Within r²SCAN+rVV10, Pca2₁ Hf<sub>0.75</sub>Zr<sub>0.25</sub>O<sub>2</sub> with 3.12% Ca on cation sites, compensated by vacancies on 1.56% of O sites (relaxed lattice parameters and positions (zero stress), one Hf<sub>23</sub>Zr<sub>8</sub>CaO<sub>63</sub> SQS, no configurational averaging) is found to have an ε<sub>r</sub>^S (static, mean) of 21.8, a clamped static relative permittivity along a (long axis) of 19.3, a κ along b (static, fixed strain) of 23.1 and a κ along the polar axis c (static, fixed strain) of 23.1.
A hydrogen interstitial in ZnTe (μ<sub>tot</sub>(q = 0) = 1 μB, μ<sub>tot</sub>(q = -1) = 0 μB) was studied in HISS (remark: one charge is never the lowest (negative U); one vibration describes it poorly; from an extrapolated curve; such barriers missed their lab check, and real ones can be far lower), where its Marcus electron-capture barrier, q = 0 equals 0.01 eV, its classical barrier for hole capture at charge state -1 (configuration-coordinate diagram) equals 0.11 eV and its Marcus activation energy for hole capture by the defect in charge state -1 equals 0.07 eV.
Within PBEsol on HSE06 geometries, a zirconium-on-yttrium substitution neighboring a silicon-on-yttrium substitution in bixbyite Y<sub>2</sub>O<sub>3</sub> (charge +1, spin 1/2, on the Y site with 6 O at a mean 2.28 Å and the Y site with 6 O at a mean 2.28 Å, about C1 symmetry, nucleus: O with 3 Y at 2.25 to 2.28 Å and 1 Zr at 2.27 Å, 2.27 Å from the atom with the most spin) (remark: this charge is never the stable one) is found to have an a<sub>iso</sub>(¹⁷O) of -12.0 MHz, an anisotropic ¹⁷O hyperfine coupling constant b (A∥ = a + 2b) of -3.90 MHz, an electric quadrupole interaction constant eQV_zz/h of O-17 of -1.16 MHz and a net unpaired spin inside the atomic Voronoi polyhedron of 0.065 electrons.
the aqueous cleavage of the Si-Ge bond of Si(OH)-Ge at a corner of a ten-atom cage cut from silicon and capped with H, as on a (111) face, with Si elsewhere (a cluster model of SiGe) by water (3 additional explicit water molecules, pure water, direct pathway without an adduct) was studied in r²SCAN-D4/SMD//B3LYP-D4 (remark: this method missed its lab check), where its free energy of the pre-reaction complex with respect to the isolated reactants at 25 °C equals 9.6 kJ mol⁻¹, its relative Gibbs energy ΔG of the intermediate (bond cleaved, incoming group bound to the central atom, 25 °C, separated reactants as zero) equals 70.2 kJ mol⁻¹, its TS2 free energy referenced to the free reactants (H-transfer step, T = 25 °C) equals 64.1 kJ mol⁻¹ and its relative Gibbs energy of the post-reaction complex (25 °C, separated reactants as zero) equals -36.0 kJ mol⁻¹.
Al(N(CH₃)₂)2(ad) + RuCl₄(ad) → Al(N(CH₃)₂)2Cl(ad) + RuCl₃(ad) on RuAl(110) (Al/Ru-terminated) was studied in rev-vdW-DF2, where its length of the breaking Ru-Cl bond in the transition state equals 2.55 Å, its Al-Cl bond length in the transition state (forming bond) equals 2.69 Å, its absolute value of the transition-state imaginary frequency, frozen slab equals 30 cm-1, its transition-state net Bader charge of the adsorbate equals -1.25 e and its ΔZPE‡ (forward) equals -0.02 eV.
a Ga dangling bond with three N back-bonds and added OH near the SiO<sub>2</sub> interface on the polar faces of GaN (0.7 Å inside GaN from interface 1, SiO<sub>2</sub>/GaN on the (0001) Ga face) was studied in TASK (remark: one site in one model; one charge is only metastable; a lower structure may be missing; the passivant also bonds to other atoms; its depth differs with its charge; the same calculation in HSE06 missed its lab check), where its E<sub>t</sub> − E<sub>v</sub> (+1/0), GaN equals -1.20 eV.
Within DFT-HSE06, a lanthanum-on-zirconium substitution neighboring a carbon-on-oxygen substitution in baddeleyite (ZrO<sub>2</sub>) (charge-state-specific ground-state geometry) (remark: the supercell may bias an open shell's anisotropy; its two charges lie on unlike sites or axes; it may have changed its form; not checked against measurements) is found to have a CTL (+3/0) referenced to the valence band edge, -2% in-plane biaxial strain on (001) of 2.993 eV.
The recoil ejection of MoBr from the surface of (110)-oriented molybdenum with 4.8 × 10¹⁴ bromine atoms/cm² added to its bare surface (recoil of 9.63 eV along the outward normal given to the entire MoBr group with the ligands it shares with neighbours, 10 Mo–Mo and 2 Br–Mo surface bonds, Mo 2.13 Å beneath the top atom, cell area 0.84 nm², 0 K, one trajectory) was studied in r²SCAN molecular dynamics, where its maximum displacement magnitude among slab atoms when the MoBr has just cleared the surface equals 0.27 Å.
An N atom (in C4H13N2Si; bonded to 2 C and Si, and to In of the surface) of the adsorbed product of the step O-H* + SiH(NMe2)3 → O-SiH(NMe2)2* + HNMe2 on OH-terminated bixbyite In<sub>2</sub>O<sub>3</sub>(111) with a bridging OH density of 3.4 nm⁻² (0.56 nm⁻² coverage) was studied in PBEsol ΔSCF on r²SCAN+rVV10 geometries (remark: its lab check passed, but had no case like this; the product may have lower forms), where its BE(N 1s) relative to E<sub>vac</sub> of the surface prior to adsorption (single-line experimental calibration) equals 403.54 eV.
the aqueous cleavage of the Ge-Ge bond of Ge(OGeH3)(GeH3)2-GeH3 (a cluster model of germanium under its native oxide) by water (in neat water with 3 additional explicit waters, associative route) was studied in ωB97M-V/SMD//B3LYP-D4 (remark: this method missed its lab check; ωB97M-V's barriers for Ge and SiGe are far above those from measured etch rates), where its free energy of activation ΔG<sub>act</sub> (25 °C, max. rise from reactants or any prior minimum) equals 142.4 kJ mol⁻¹ and its decadic logarithm of the Eyring–Polanyi rate per bond in s⁻¹ at 25 °C in neat water equals -12.2.
Within RPBE, hexagonal SiC (space group P6<sub>3</sub>mc) (polytype 6H, tensile axis [0001], other σ<sub>ij</sub> = 0) is found to have a true stress at 15% tensile strain of 43.1 GPa, a true stress at 16.2% tensile strain of 42.5 GPa and a true stress at 17.5% tensile strain of 40.8 GPa.
Within DFT-r2SCAN, Ti-doped m-HfO<sub>2</sub> (P21/c), 6.25 cat% Ti (film constrained in plane to the (111) net of the polar phase, biaxially strained by -2%, own lowest-energy orientation, alloy modeled by one Hf<sub>30</sub>Ti<sub>2</sub>O<sub>64</sub> SQS) (remark: not checked against measurements; the monoclinic phase is strongly distorted) is found to have an energy relative to the polar o-phase (Pca2_1) film of -22.1 meV per formula unit.
A Zn atom (bonded to 4 O; 3.06 Å from the defect) at interstitial H (charge -1; as H on metal; nearest metals Zn at 1.7 Å, Ga at 1.8 Å, Zn at 2.2 Å, Zn at 3.0 Å and Zn at 3.1 Å) in amorphous Ga-Zn oxide (Ga:Zn = 1:5) was studied in DFT-r2SCAN (remark: not checked against measurements; a learned potential made the glass; usually not the lowest form at this charge; without the cell's charged background, about 0.2 eV higher per unit of positive charge; with the core hole its sign may differ), where its initial-state Zn 1s core-level binding energy shift relative to the Zn average in the defect-free film equals -0.03 eV and its defect-induced initial-state shift in the Zn 1s binding energy of the same atom equals -0.15 eV.
The 12 O atoms (those within 4 Å of the defect) at interstitial H (charge -1; as H on metal; nearest metals Ga at 1.6 Å, Ga at 1.8 Å, Ga at 2.8 Å, Ga at 2.8 Å and Ga at 3.0 Å) in amorphous Ga2O3 was studied in DFT-r2SCAN (remark: not checked against measurements; a learned potential made the glass; usually not the lowest form at this charge; includes a lasting rearrangement of the glass; without the cell's charged background, about 0.2 eV higher per unit of positive charge), where its mean O 1s binding energy shift in the initial-state approximation, relative to the same atoms without the defect equals 0.02 eV.
Within transition-state theory on HSE06-D3(BJ)//r²SCAN+rVV10 with a CCSD(T) cluster correction, the reaction O-InMe2* + H2Se → O-InMe(SeH)* + CH4 (co-reactant's ligand exchange; following O-H* + InMe3 → O-InMe2* + CH4; the grafted In is bonded to one O and one OH of the surface) on hydroxylated α-cristobalite SiO<sub>2</sub>(101) (single silanols, 4.9 OH/nm²) (simulation cell of area 1.63 nm²) (remark: r2SCAN+rVV10 missed its lab check on barriers) is found to have a log10(k/s⁻¹) from the adsorbed state at 300 °C of 3.3 and a log10(k/s⁻¹) from the adsorbed state at 400 °C of 4.5.
Within r²SCAN-D4/SMD//B3LYP-D4, the oxidative attack of H<sub>2</sub>O<sub>2</sub> on the Ge–Sn bond of the GeH<sub>2</sub>(OH)–SnH<sub>3</sub> cluster model of GeSn in water (explicit solvation by 3 extra waters, 1 molar etchant, oxidation in more than one elementary step) (remark: this method missed its lab check) is found to have a free energy of activation ΔG<sub>act</sub> (25 °C, max. rise from reactants or any prior minimum) of 93.7 kJ mol⁻¹ and a lg(k/s⁻¹) per bond from Eyring theory at 25 °C and c(etchant) = 1 mol/L of -3.6.
Within PBEsol on HSE06 geometries, an N vacancy (charge +1; 3.2 Å into the amorphous Si3N4 from the interface; nearest its centre are Si at 1.5 Å, Si at 1.6 Å and N at 2.3 Å) in a stack of Si<sub>3</sub>N<sub>4</sub> on (001) silicon (remark: atoms' shifts narrowly missed their lab check; one small model of the interface) is found to have an initial-state N 1s core-electron binding energy shift (ΔCEBE) induced by the defect on one atom lying 3.1 Å from its centre, the higher in value of 2 classes at that radius of 0.67 eV, a defect-induced initial-state ΔE<sub>B</sub>(Si 2p) for one atom at a distance of 3.2 Å from the defect center of 0.18 eV, an initial-state N 1s core-level shift (CLS) in binding energy due to the defect for a single atom at 3.3 Å from its centre (lower in value of 2 inequivalent sites there) of 0.14 eV and an initial-state N 1s core-electron binding energy shift (ΔCEBE) induced by the defect on one atom lying 3.3 Å from its centre, the higher in value of 2 classes at that radius of 0.30 eV.
CH<sub>4</sub>/InP(100)-(2×2), P dimers with one H apiece (molecularly adsorbed at 0.72 per nm²) was studied in RPBE-D3//r²SCAN+rVV10 (remark: not checked against measurements), where its energy of adsorption, negative when adsorption is favorable equals -0.20 eV.
A zirconium-on-lanthanum substitution neighboring a fluorine-on-oxygen substitution in hexagonal La<sub>2</sub>O<sub>3</sub> (charge +1, spin 1/2, on the O site with 6 La at a mean 2.73 Å, about C1 symmetry, nucleus: F with 5 La at 2.62 to 2.92 Å and 2 O at 2.95 to 3.00 Å, part of the defect, 3.32 Å from the atom with the most spin) was studied in r²SCAN on HSE06 geometries (remark: in a test radical the isotropic part was over 25% off the all-electron value), where its Fermi contact hyperfine constant for ¹⁹F equals 10.8 MHz and its axial component b of the fluorine-19 hyperfine interaction (A∥ = a<sub>iso</sub> + 2b) equals 2.16 MHz.
β-Ga<sub>2</sub>O<sub>3</sub> (C2/m) containing Se_O defects at 6.3×10²⁰ cm⁻³ (1.11% of all O sites) (periodic array of neutral dopants, site next to 3 Ga (1 tetrahedral), undoped r2SCAN lattice, no SOC) was studied in TASK on r²SCAN geometries (remark: not checked against measurements), where its computed Se p gap-level centroid, E − E<sub>VBM</sub> equals 0.74 eV, its computed low-energy edge of the Se p gap level, E − E<sub>V</sub> equals 0.63 eV, its computed top of the selenium p in-gap level with respect to the valence-band top equals 0.85 eV, its filling fraction of the gap level with Se p character equals 100 % and its share on Se of the Se p level in the gap equals 37 %.
Within DFT-r2SCAN, an O atom (bonded to 1 Ga and 3 Zn; 4.00 Å from the defect) at an O vacancy (charge +2; the missing O was bonded to 2 Ga and 2 Zn; nearest metals Ga at 2.2 Å, Zn at 2.4 Å, Zn at 2.5 Å, Ga at 2.6 Å and Ga at 3.2 Å) in Ga-Zn-O in the amorphous phase (Ga:Zn at. ratio 1:1) (remark: not checked against measurements; a learned potential made the glass; without the cell's charged background, about 0.2 eV higher per unit of positive charge; with the core hole its sign may differ) is found to have an initial-state O 1s core-level binding energy shift relative to the O average in the defect-free film of -0.41 eV and a defect-induced initial-state shift in the O 1s binding energy of the same atom of 0.61 eV.
Within DFT-HSE06, a scandium-on-aluminum substitution neighboring a hafnium-on-aluminum substitution in AlN (charge-state-specific ground-state geometry) (remark: not checked against measurements) is found to have a formation energy change ΔE<sub>form</sub> at the VBM for defect charge +1 and a -1.5% hydrostatic change in cell volume of 297 meV, a formation energy change ΔE<sub>form</sub> at the VBM for defect charge +1 and a +1.5% hydrostatic change in cell volume of -287 meV, an E<sub>form</sub>(ε<sub>biax</sub> = -2%) − E<sub>form</sub>(ε<sub>biax</sub> = 0), (001) plane, q = +1, E<sub>F</sub> = E<sub>V</sub> of 610 meV, an E<sub>form</sub>(ε<sub>biax</sub> = +2%) − E<sub>form</sub>(ε<sub>biax</sub> = 0), (001) plane, q = +1, E<sub>F</sub> = E<sub>V</sub> of -631 meV, a formation energy at -1% strain under [100] uniaxial stress relative to the unstrained crystal, charge state +1, energetically most favourable orientation, Fermi level at the valence band maximum of 101 meV and a formation energy at +1% strain under [100] uniaxial stress relative to the unstrained crystal, charge state +1, energetically most favourable orientation, Fermi level at the valence band maximum of -116 meV.
A C atom (in C2H6Al; bonded to 3 H and Al; one of 2 alike) of the adsorbed product of the step O-H* + AlMe3 → O-AlMe2* + CH4 on rutile SnO<sub>2</sub>(110) hydroxylated to 4.7 terminal OH and 4.7 bridging OH per nm² (0.78 nm⁻² coverage) was studied in r²SCAN+rVV10 (remark: the product may have lower forms), where its minimum C–H bond length equals 1.09 Å, its longest C–H bond length equals 1.10 Å, its C–Al bond length equals 1.96 Å and its vertical position with respect to the top non-H surface atom prior to adsorption equals 1.9 Å.
S substituting for Ni at the coincidence interface of Si-terminated NiSi2(111) with O-terminated α-quartz SiO2(0001) (interfacial solute density of one atom per 0.88 nm², 7:4 surface cells in coincidence at 19.1°, SiO<sub>2</sub> side strained by 2.4% and 2.4%) was studied in DFT-PBEsol (remark: the same calculation in r2SCAN missed its lab check; an idealized interface, with no sites tried inside the SiO2; the partner has distorted; may depend strongly on the coverage; the conductor would break within itself first; the bare oxygen-rich face may have a lower form), where its Rice-Wang embrittlement energy per solute atom, signed negative for embrittlers and positive for cohesion enhancers, solute ending up on the NiSi<sub>2</sub> fracture surface equals -0.70 eV.